Computed values

DFT (PBEsol) run on N diffusion along the Σ13 (431)[1̄11] symmetric tilt grain boundary in bcc Mo (remark: the same calculation in r2SCAN missed its lab check) finished: segregation energy from its most stable site in bulk Mo (negative if bound) = -1.66 eV